DFT results

| Formula | Theory | Shortest adatom–Cu bond length at the saddle point of the hop with the lowest activation energy [Å] | Adatom height at the transition state of the easiest hop, relative to the clean surface's outermost atom [Å] | Bader charge at the transition state of the lowest-barrier hop [e] | abs(μ_spin) on the adatom (Hirshfeld, easiest-hop saddle) [μ_B] |
|---|---|---|---|---|---|
| isolated nickel adatom on the (100) surface of copper subjected to 1.5% tensile biaxial strain | r2SCAN+rVV10 | 2.27 | 1.75 | 0.07 | 1.08 |